Computed values

- Cd2Sn2AsP3 (Fmm2, orthorhombic): HSE06 hybrid DFT (remark: doubtful: it includes the strain energy of another functional's geometry) enthalpy of mixing ΔH_mix from the P-4m2 end members CdSnAs2 and CdSnP2 2.817 meV/atom